DFT results

ScTlSe2O8 in P-3m1 by HSE06 (remark: doubtful: it includes the strain energy of another functional's geometry) → formation enthalpy -1.40 eV atom⁻¹
Ir4HgGa3 in P4/mmm, No. 123 by PET-MAD-S 1.6 (machine-learned potential) → lowest q = 0 optical phonon frequency ν_opt (minus sign if imaginary) 65.31 cm⁻¹
In2PbZrO6 in R3, No. 146, lattice fixed to that of Sc2PbZrO6 by r²SCAN → avg. NN distance rNN 2.112 Å, mean bond length between the In site and its 6 nearest neighbours 2.159 Å
Ta3W2Mo3 in Pmmm, No. 47, (001) biaxial strain, ε = -1% by rev-vdW-DF2 → DOS within ~0.2 eV of EF 0.506 states/eV per atom, strain energy per atom 4.980 meV per atom, average in-plane stress (tensile positive) -4.803 GPa
SiSn in I-4, +1.6% biaxial strain in the (001) plane, other dimensions held by PBEsol → hole eff. mass (directional harmonic avg.) 0.077 m_0, strain energy per atom 5.762 meV per atom, average in-plane stress (tensile positive) 2.110 GPa
Mg2SiGeP2As2 in C2, No. 5, C2 atomic arrangement with 50% mixed pairs by PBEsol+D3(BJ) (remark: doubtful: it includes the strain energy of another functional's geometry) → formation enthalpy -0.25 eV atom⁻¹
RhIn2 in Fm-3m, No. 225 by PET-OMat-S (machine-learned potential) → bulk elastic modulus 91 GPa
BaHfAsPO8 in Cm, No. 8, (100) biaxial strain, ε = +1.6% by HSE06 → atomic volume 15.8 Å3/atom
WPt2Ni2 in C2/m, No. 12 by MACE-MPA-0 (machine-learned potential) → formation enthalpy -0.23 eV atom⁻¹
TaPt2S2Se4 in P3m1, +1% uniaxial strain along [11-20] by r2SCAN+D3(BJ) → a-axis lattice constant 3.592 Å, c 17.02 Å, density 8.252 g/cm3, avg. NN distance rNN 2.485 Å, minimum first-shell distance around Pt 2.406 Å, longest Pt bond length in the first coordination shell 2.492 Å
K4CdCl6 (potassium hexachlorocadmate) in R-3c, No. 167, (0001) biaxial strain, ε = -3% by evGW0@r2SCAN → calculated direct gap Eg,dir 7.297 eV
SnPbAs2 in R3m, No. 160, lattice fixed to that of SnSbAs2 by HSE06 → calculated energy gap 0.00 eV